Q: What does r2SCAN+rVV10 give for the point defect Er_Cd in Mg₃CdTe₄ [P-43m, #215] (an ordered alloy)?
A: The Bader charge of the Er atom (defect charge +1) is 1.79 e.

Task: estimate the DFT (r2SCAN) result for the point defect Er_Nb in B-niobium pentoxide.
Answer: Bader charge of the Er atom (defect charge 0) 2.26 e and Bader charge of the Er atom (defect charge -2) 2.23 e